Calculations on a (110) film of HgTl (about 11 Å thick, with Li for the outermost Hg) with HSE03 (remark: doubtful) yield an electronic density of states near the Fermi level (within about 0.2 eV) of 0.366 states/eV per atom. Calculations on the (010) surface of Cu2SnS3 (Imm2) (17.1 Å film) with DFT (PBEsol) yield a surface energy per unit area of 0.4 J m-2. With r2SCAN meta-GGA, we obtain for silicon substituting for antimony (3-fold site) in barium antimonide BaSb3 (C2/m) (1 in every 24 substituted) an electronic density of states near the Fermi level (within about 0.4 eV) of 0.151 states/eV per atom. Calculations on the silver vanadium oxide AgVO3 (P1) with DFT-LDA yield a theoretical largest spacing between adjacent energy levels near the Fermi level of 1.461 eV and a theoretical energy of the lowest unoccupied state relative to the highest occupied state of 1.461 eV. With MACE-MPA-0 (machine-learned potential), we obtain for beryllium substituting for aluminum (site 2 of 2) in D022 NbAl3 (1 in every 27 substituted) a ΔE_sub of 0.8 eV. Calculations on AlGaBi2V4O16 (P1) with DFT (PBEsol) yield a GaBiV2O8–AlBiV2O8 mixing energy (P-1 endmembers as reference) of 0.541 meV atom⁻¹. Calculations on Bi substituting for Sn in Sn2WMo2S10 (P1) (1 in 4) with rVV10 yield a ΔE_sub of 0.4 eV. Calculations on Hg8Zn4Se6TeS5 (Cm) with DFT (PBEsol) yield an E_f of -0.3 eV/atom. With DFT (PBEsol), we obtain for the (11-20) surface of KTbS2 (R-3m) (4.0 Å film) (remark: doubtful: the run may have ended in a false, metastable or unconverged electronic or spin state) a surface energy per unit area of 0.6 J m-2. Calculations on a (001) slab of AgZn4 intermetallic (C2/m) (d_slab = 16.5 Å) with r2SCAN meta-GGA yield a theoretical bandgap of 0.0 eV. With mBEEF, we obtain for Sc2Cu4Al5Ga intermetallic (Cmmm) (remark: doubtful: it includes the strain energy of another functional's geometry) a ScCu2Al3–ScCu2Ga3 mixing energy (P6/mmm endmembers as reference) of -8.055 meV atom⁻¹. Calculations on ordered Bi3Te1.5S2.5 (Cm) with DFT-LDA (remark: doubtful: it includes the strain energy of another functional's geometry) yield an E_f of -0.3 eV/atom. Calculations on a (010) slab of cadmium mercury zinc sulfide Cd2HgZn2S5 (Cm) (d_slab = 7.9 Å) with r2SCAN+D3(BJ)-ATM yield a theoretical bandgap of 2.0 eV. Calculations on iridium substituting for vanadium in scheelite-type YVO4 (x_Ir = 25%) with HSE06 hybrid DFT yield a unit-cell parameter c of 11.07 Å, a ⟨dNN⟩ (dopant site, 4-fold coordination) of 1.889 Å and a volumetric strain based on volume per atom of 0.509 %. With r2SCAN+D3(BJ), we obtain for oxygen substituting for sulfur in SiSSe (P-1) (1 in every 12 substituted) a lattice parameter a of 6.168 Å, a b of 6.702 Å, a unit-cell parameter c of 7.604 Å, a ⟨dNN⟩ (dopant site, 2-fold coordination) of 1.668 Å and a volumetric strain based on volume per atom of -0.634 %. Calculations on a slab cut parallel to the (010) plane of La2OS2 (thickness ≈ 8 Å, indices referred to the ordered cell) with DFT-LDA yield an EA of 2.9 eV.